With HSE06 with spin-orbit coupling, we obtain for Pb₂ZrTiO₆ (I4mm, tetragonal) a bandgap calculated using HSE06 with SOC of 3.11 eV, a HSE06 spin splitting at the valence band maximum of 12 meV, a linear spin-splitting coefficient at the valence band maximum (HSE06) of 0.41 eV Å, a relative weight of the Rashba component in the HSE06 valence-band-edge spin texture of 84 %, a fraction of the valence-band-edge spin texture along a single axis (HSE06) of 87 % and an overall single-axis fraction of the VBM spin texture (HSE06) of 50 %. Calculations on La5AgS8 (I-4) with r2SCANh yield a calculated energy gap of 2.49 eV. With HSE06, we obtain for pyrochlore Dy₂Sn₂O₇ (remark: 4f levels left out) a calculated direct gap E_g^dir of 4.53 eV. With r2SCAN+U, we obtain for β-VO(SO₄) (Pnma, orthorhombic) a heat of formation of -1.93 eV/atom. In experiments on VO(SO4) (phase not stated), the formation enthalpy is -1.936 eV/atom (298 K).